Computed values

Formula, Symmetry, Case, Theory, Remark, Result
layer of adsorbed CO on Mo/Si-terminated tetragonal MoSi2(110), -, 1.25 nm² cell, harmonic free energies on optB88-vdW//rev-vdW-DF2, "not checked against measurements; rough, and ignores reactions", coverage in equilibrium with 10 Pa of CO at 200 °C 5.6 per nm²; coverage in equilibrium with 10 Pa of CO at 300 °C 5.6 per nm²; coverage in equilibrium with 10 Pa of CO at 400 °C 5.6 per nm²
MFM capacitor of tetragonal (P4mm) PbTiO3 (001) with its TiN(001) top and bottom electrodes shorted, -, "17 cation planes thick, ending in PbO, rock-salt TiN strained to fit the film, abrupt single-domain model", HSE06 band edges on the r2SCAN+rVV10 line-up, "this method missed its lab check; the electrode is strained by up to 8.1%; carriers spilled into the film in r2SCAN+rVV10, so barriers and fields reflect a pinned band edge, not the interface", conduction-band offset from the electrode Fermi level (P away from the interface) 0.36 eV; electron barrier Φe at the interface with positive bound polarization charge 0.42 eV; hole injection barrier at the electrode from which the polarization points away 2.58 eV; hole barrier Φh at the interface with positive bound polarization charge 2.52 eV
the reaction PH* → H* + P* on Si-terminated Mo3Si(110), -, -, rev-vdW-DF2, -, P-H bond length in the transition state (breaking bond) 2.20 Å; magnitude of the TS imaginary frequency with the slab atoms held fixed 426 cm-1; net charge on the adsorbate at the saddle point (Bader partitioning) -0.88 e; ΔZPE‡ (forward) -0.06 eV
(0001) facet of LaF3, -, "reaction LaBr* + F* + SiBr4(g) → LaBr2* + SiFBr3(g) at a top La atom (originally bonded to 9 F), 1.33 nm² cell", ωB97M-V//r2SCAN+rVV10, not checked against measurements, energy change on ligand uptake -0.81 eV
the gas-phase reaction BiCl3 → BiCl2 + Cl, -, -, a collision-limit estimate on ωB97M(2)//PBE0-D3(BJ), not checked against measurements, log10 of an upper bound on the high-pressure rate constant in s⁻¹ at 200 °C -15.8; log10 of an upper bound on the high-pressure rate constant in s⁻¹ at 300 °C -10.1; log10 of an upper bound on the high-pressure rate constant in s⁻¹ at 400 °C -6.1
4H-carborundum, -, "interstitial O adjacent to an O atom occupying a C lattice site, 4H polytype, charge +1, spin 1/2, on the hexagonal site of C, about Cs symmetry", PBEsol on HSE06 geometries, this charge is never the stable one, total spin population on the C atoms 0.24 electrons; total spin population on the O atoms 0.11 electrons; total spin population on the Si atoms 0.65 electrons
SiI4 adsorbed on α-cristobalite SiO2(101) with 4.9 × 10¹⁴ single silanols per cm², -, "coverage 0.61 per nm², intact", HSE06-D3//r2SCAN+rVV10, the same calculation in r2SCAN+rVV10 missed its lab check, adsorption energy (negative if bound) -0.87 eV
gaseous TiCpMe2, -, name: (cyclopentadienyl)dimethyltitanium, ωB97M-V//ωB97X-D3(BJ), -, cation relaxation energy (E_relaxed − E_neutral geometry) -0.29 eV; energy change of the anion on relaxation from the neutral geometry -0.29 eV
Co (cobalt metal), P6_3/mmc, "suspended 0.86 nm diameter [10-10]-oriented nanowire, 24 atoms per repeat", DFT (PBEsol), -, "broken-bond fraction of the ideal bulk-truncated structure (bulk bonds ≤ 2.92 Å) 27 %; proportion of under-coordinated atoms in the unrelaxed, as-cut geometry 75 %"
"tetragonal (P42/nmc) ZrO2 with Ce on 12.5% of the cation sites, the dopants occupying adjacent cation planes in turn, normal to the c axis of the polar phase", -, "stress-free, Zr28Ce4O64 cell", r2SCAN+rVV10, -, "min(apc, bpc, cpc) 5.127 Å; bpc (apc ≤ bpc ≤ cpc) 5.132 Å; longest pseudocubic lattice parameter 5.232 Å"
CH3NH2 adsorbate on the Al/Ir-terminated IrAl(110) facet, -, -, rev-vdW-DF2, this method missed its lab check on binding energies, harmonic free energy of adsorption at 10 Pa and 200 °C 0.15 eV; harmonic free energy of adsorption at 10 Pa and 300 °C 0.40 eV; harmonic free energy of adsorption at 10 Pa and 400 °C 0.65 eV
a-In-Zn-O (cation ratio In:Zn = 1:3), -, "Zn atom (bonded to 4 O at 1.98 to 2.13 Å), defect-free, quenched sample 4", r2SCAN with semicore states, such values missed their lab check; a learned potential made the glass, ⁶⁷Zn NQCC (C_Q) -18.6 MHz
a-HfO2 slab with 6.7 surface OH per nm², -, "reaction O-H* + HfCp2Me2 → O-Hf(C5H5)Me2* + CpH (HfCp2Me2 = bis(cyclopentadienyl)dimethylhafnium), 1.19 nm² cell", rev-vdW-DF2//r2SCAN+rVV10, r2SCAN+rVV10 missed its lab check on barriers; one patch of a glass that a learned potential made, "ETS − EIS, with the adsorbed state as initial state (IS) 1.24 eV; ETS relative to the separated reactants 0.23 eV"
gas-phase reaction SMe2 → SMe + Me, -, -, a collision-limit estimate on CCSD(T)//PBE0-D3(BJ), not checked against measurements, log10 of an upper bound on the high-pressure rate constant in s⁻¹ at 200 °C -14.9; log10 of an upper bound on the high-pressure rate constant in s⁻¹ at 300 °C -9.1; log10 of an upper bound on the high-pressure rate constant in s⁻¹ at 400 °C -5.0
wurtzite AlN with Y on 33.3% of the cation sites, -, "(0001) film at 0% biaxial strain, one quasi-random Al32Y16N48 cell", DFT (r2SCAN), not checked against measurements, longitudinal acoustic velocity along c (open circuit) 8.01 km s⁻¹
polar orthorhombic (Pca21) ZrO2 with Te on 12.5% of the cation sites, -, "stress-free, one quasi-random Zr28Te4O64 cell, single domain, axis 1 the long one and 3 along the polarization as counted from fluorite", r2SCAN+rVV10, not checked against measurements, "piezoelectric charge constant d33 -0.8 pm/V; piezoelectric charge constant d31 -3.5 pm/V; piezoelectric charge constant d32 -1.8 pm/V; piezoelectric charge constant d15 -5.5 pm/V; piezoelectric charge constant d24 8.8 pm/V; effective piezoelectric coefficient d33,f of a clamped film along c -2.55 pm/V"
low-density a-InGaZnO4 (ρ = 5.24 g/cm³), -, "O atom (bonded to 4 In at 2.11 to 2.25 Å), defect-free, quenched sample 2", DFT (r2SCAN), such values missed their lab check; a learned potential made the glass, ¹⁷O QCC (C_Q) -2.27 MHz; asymmetry parameter η of the electric field gradient tensor 0.85
bare ruthenium(0001), -, "reaction [C6H17N2Si]* + RuCp2 → C5H5* + [C6H17N2Si]Ru(C5H5)* (RuCp2 = bis(cyclopentadienyl)ruthenium) at a full inhibitor layer of bis(dimethylamino)dimethylsilane (bound by SiMe2(NMe2)2 → SiC6H17N2* + ½ H2; 1.9 per nm²), 1.57 nm² cell", r2SCAN+rVV10, not checked against measurements; an unconfirmed saddle, "ETS relative to the separated reactants 1.72 eV; ETS − EIS, with the adsorbed state as initial state (IS) 2.50 eV"
H-elimination step cyclo[C(CH2CH3)CH2CH2CH2CH2]* → cyclo[C(CH2CH3)CH2CH2CH2CH]* + H* on an Rh(211) slab, -, -, optB88-vdW//rev-vdW-DF2, not checked against measurements, ΔEr (each adsorbed species calculated separately) -0.68 eV
amorphous Al2O3 with 7.2 OH per nm², -, "Mo(CO)6 adsorbed on a full inhibitor layer of 1,2,4-triazole (bound by triazole + OH* → C2H2N3* + H2O; 2.7 per nm²), less one molecule per cell,, 1.11 nm² cell", ωB97M-V//r2SCAN+rVV10, not checked against measurements; one patch of a glass that a learned potential made; the slab has a lower form, "molecular E_ads, negative for exothermic adsorption -0.68 eV"
Li on the Zn site at the 180° domain boundary on the (10-10) plane in wurtzite ZnO, -, "the zigzag inversion boundary IDB*, charge -1, one defect per 101 Å² of wall, wall moving held flat", PBEsol on r2SCAN+rVV10 geometries, not checked against measurements, pristine-wall migration barrier for the same area of wall 1.460 eV
an O vacancy with added NH near the interface of amorphous SiO2 on amorphous InGaZnO4 (model 2), -, 6.6 Å into the amorphous InGaZnO4 from interface 1, DFT (r2SCAN), one site in one model; the glass itself may hold the carrier; the passivant doesn't stay bonded at the defect; the same calculation in HSE06 missed its lab check, +1/0 CTL referenced to the VBM of amorphous InGaZnO4 0.10 eV
the aqueous cleavage of the Si-C bond of Si(OH)3-CH2SiH3 (a cluster model of SiC or SiCO) by water (helped by ethylenediamine), -, "3 further explicit waters, etchant at 1 mol/L, an alternative to the lowest path found, associative path", PBE0-D3(BJ)/SMD//B3LYP-D4, this method missed its lab check, "ΔG‡(25 °C, largest rise from reactants or any earlier minimum) 130.3 kJ/mol"
outward diffusion of S at the Al(111) surface, -, "2.0 S atoms/nm², from its most stable site up to 2.15 Å deep to that on the surface", BEEF-vdW + harmonic transition-state theory on rescaled rev-vdW-DF2 geometries and vibrations, not checked against measurements; a host atom moved far off its site, decadic logarithm of the 200 °C rate coefficient in s⁻¹ 12.2; decadic logarithm of the 300 °C rate coefficient in s⁻¹ 12.3; decadic logarithm of the 400 °C rate coefficient in s⁻¹ 12.4
a-InGaZnO (In:Ga:Zn = 1:3:6), -, "In atom (bonded to 5 O; 3.81 Å from the defect) at an O vacancy holding one H (charge -1; as H on metal; the missing O was bonded to 1 Ga and 3 Zn; nearest metals Zn at 1.4 Å, Zn at 1.4 Å, Zn at 1.6 Å, Zn at 3.4 Å and Zn at 3.4 Å)", LAK on r2SCAN geometries, "such values missed their lab check, which had only other elements; a learned potential made the glass; metals trap two of the electrons, and in HSE06 such forms are almost never as stable as charge +1", QCC C_Q for In-115 214 MHz
"native oxide of tungsten, modeled as amorphous WO3 with 4.1 OH per nm²", -, "reaction BuSH → SBu* + H* (by S-H scission; BuSH = butanethiol), 1.46 nm² cell, gas at 10 Pa", transition-state theory on optB88-vdW//r2SCAN+rVV10, "r2SCAN+rVV10 missed its lab check on sticking probabilities; one patch of a glass that a learned potential made; the product can fall back, so it assumes a further step that takes 1 s; with estimated vibrations", "log10 of the net rate per site in s⁻¹ at 150 °C, ignoring competing reactions -8.6; log10 of the net rate per site in s⁻¹ at 250 °C, ignoring competing reactions -9.5; log10 of the net rate per site in s⁻¹ at 350 °C, ignoring competing reactions -10.1; log10 of the net rate per site in s⁻¹ at 450 °C, ignoring competing reactions -10.5"
the reactant complex of the gas-phase protolysis CuCl + HI → CuI + HCl, -, singlet, PW6B95-D3(BJ)//ωB97X-D3(BJ), not checked against measurements, ΔH(298 K) relative to separated reactants -91.9 kJ/mol
tetragonal (P42/nmc) Hf0.5Zr0.5O2:Ga with Ga at a cation-site fraction of 6.25% and compensating V_O at an O-site fraction of 1.56%, -, "clamped to the polar phase's (001) plane at -3% biaxial strain, in its own lowest orientation, one quasi-random Hf15Zr15Ga2O63 cell", r2SCAN+rVV10, not checked against measurements, "min(apc, bpc, cpc) 4.876 Å; bpc (apc ≤ bpc ≤ cpc) 5.086 Å; longest pseudocubic lattice parameter 5.236 Å"
diamond cubic elemental silicon, -, "interstitial Au, net spin 1 μB at charge 0 and 0 μB at charge -1, in a metastable form at charge 0", HISS, one charge is never the lowest (negative U); such values missed their lab check, "vertical photoionization energy for electron emission from charge state -1 0.99 eV; vertical optical emission energy, defect to valence band, charge -1 before capture 0.44 eV"
gaseous W(CO)5⁻, -, "doublet, anion of: pentacarbonyltungsten", ωB97X-D3(BJ), -, ZPVE 1.097 eV
the gas-phase dissociative electron attachment e⁻ + ZnH(hmds) → ZnH + hmds⁻, -, hmds: bis(trimethylsilyl)amido, r2SCAN-D4//ωB97X-D3(BJ), not checked against measurements, thermochemical threshold at 0 K 1.39 eV
tetragonal KNbO3(001) film (space group P4mm) between two short-circuited MoO2-terminated SrMoO3(001) electrodes, -, "17 cation planes thick, ending in KO, cubic perovskite SrMoO3 strained to fit the film, abrupt single-domain model", r2SCAN+rVV10, "not checked against measurements; sensitive to the k-mesh; carriers spilled into the film in r2SCAN+rVV10, so barriers and fields reflect a pinned band edge, not the interface", electric displacement field at the center of the film 31.2 μC cm⁻²